Calculated properties

| Formula | Symmetry | System | experiment | Functional | Computed electronic band gap [eV] |
|---|---|---|---|---|---|
| beta-MoB | Cmcm | +0.8% uniaxial strain along [010] | unstrained MoB (β, Cmcm): band gap = 0 eV (metallic, no gap) | r²SCAN+D3(BJ)-ATM | 0.00 |